Simulation summary

Formula & Space group & Case & Method & Static permittivity entered in the AMSET transport calculation & Effective energy of the polar optical phonons [meV] \\
\hline
Hg3Zn4Se7 & P63 & temperature: 900, bands: hse06, carriers: electrons, doping: 19 & phonons at Γ and the response to a field (r2SCAN) & 13.8 & 18 \\
monoclinic As7PSn6 & C2, No. 5 & temperature: 900, bands: hse06, carriers: holes, doping: 19 & phonons at Γ and the response to a field (r2SCAN+rVV10) & 17.1 & 26 \\
monoclinic BeCuGaSe3 & Cm, No. 8 & - & phonons at Γ and the response to a field (r2SCAN) & 10.0 & 37 \\
orthorhombic In4S3 & Pnnm, No. 58 & temperature: 600, bands: hse06, carriers: holes, doping: 19 & phonons at Γ and the response to a field (r2SCAN+rVV10) & 24.9 & 21 \\
hexagonal antiperovskite Ba3BiN & - & - & phonons at Γ and the response to a field (r2SCAN+rVV10) & 32.0 & 21 \\
tetragonal In2KSe4Tl & I422, No. 97 & temperature: 600, bands: hse06, carriers: electrons, doping: 19 & phonons at Γ and the response to a field (r2SCAN+rVV10) & 17.0 & 13 \\
BiCd2SbI4 & P2/m & temperature: 600, bands: hse06, carriers: electrons, doping: 19 & phonons at Γ and the response to a field (r2SCAN+rVV10) & 11.1 & 14 \\
CsScSe2 & R-3m & temperature: 300, bands: hse06, carriers: electrons, doping: 19 & phonons at Γ and the response to a field (r2SCAN+rVV10) & 13.7 & 27 \\
rhombohedral GaO6SbZn2 & R3, No. 146 & temperature: 300, bands: hse06, carriers: electrons, doping: 19 & phonons at Γ and the response to a field (r2SCAN) & 16.1 & 62 \\
PbPtSe3 & R-3 & - & phonons at Γ and the response to a field (r2SCAN+rVV10) & 25.7 & 13 \\
rhombohedral InLuS2 & R-3m, No. 166 & temperature: 300, bands: hse06, carriers: electrons, doping: 19 & phonons at Γ and the response to a field (r2SCAN+rVV10) & 42.2 & 23 \\
K2Hg3NiO6 & R-3 & temperature: 600, bands: hse06, carriers: electrons, doping: 19 & phonons at Γ and the response to a field (r2SCAN+U) & 8.1 & 36 \\
monoclinic AsSbTe3 & C2/m, No. 12 & temperature: 600, bands: hse06, carriers: electrons, doping: 19 & phonons at Γ and the response to a field (r2SCAN+rVV10) & 99.8 & 15 \\
triclinic Cd5Mg3Sb8 & P1, No. 1 & temperature: 900, bands: hse06, carriers: holes, doping: 19 & phonons at Γ and the response to a field (r2SCAN+rVV10) & 24.0 & 13 \\
Cd4BeSe5 & I-4 & - & phonons at Γ and the response to a field (r2SCAN+rVV10) & 9.8 & 26 \\
kesterite Ag2SnTe4Zn & - & temperature: 600, bands: hse06, carriers: holes, doping: 19 & phonons at Γ and the response to a field (r2SCAN) & 13.5 & 19 \\